Computed values

Within DD-r2SCANH with spin-orbit coupling, caesium lithium tungstate (C222_1) is found to have an excess of the smallest direct bandgap over the fundamental bandgap at the DD-r2SCANH level of 0.00 eV.
Within DD-r2SCANH with spin-orbit coupling, BiCuO2 (C2/c) is found to have an excess of the smallest direct bandgap over the fundamental bandgap at the DD-r2SCANH level of 0.42 eV.
barium zirconium borate (R-3) was studied in DD-r2SCANH with spin-orbit coupling, where its excess of the smallest direct bandgap over the fundamental bandgap at the DD-r2SCANH level equals 0.00 eV.
Within DD-r2SCANH with spin-orbit coupling, Li7O2I3 (I4/mmm) is found to have an excess of the smallest direct bandgap over the fundamental bandgap at the DD-r2SCANH level of 0.35 eV.
Within DD-r2SCANH with spin-orbit coupling, Sr3Be4N4Te (P4/nbm) is found to have an excess of the smallest direct bandgap over the fundamental bandgap at the DD-r2SCANH level of 0.27 eV.
Within DD-r2SCANH with spin-orbit coupling, Mo3S6I2 (P-62m) is found to have an excess of the smallest direct bandgap over the fundamental bandgap at the DD-r2SCANH level of 0.00 eV.
LiTiO(PO4) (P-1) was studied in DD-r2SCANH, where its excess of the smallest direct bandgap over the fundamental bandgap at the DD-r2SCANH level equals 0.00 eV.
Within DD-r2SCANH with spin-orbit coupling, arsenic(III) oxide (Cc) is found to have an excess of the smallest direct bandgap over the fundamental bandgap at the DD-r2SCANH level of 0.41 eV.